Computed values

* Si, Si_{i}-Sb_{Si}, charge 0, spin 1/2, about Cs symmetry, nucleus: Si with 3 Si at 2.30 to 2.34 Å and 1 Sb at 2.45 Å, part of the defect, 2.45 Å from the atom with the most spin: hybrid DFT (HSE06) integrated spin magnetization in the atom's Voronoi volume 0.008 electrons, s contribution to the site's PAW-sphere spin magnetisation -0.001 electrons, local p-channel spin population (PAW-sphere projection) -0.003 electrons, d contribution to the site's PAW-sphere spin magnetisation 0.003 electrons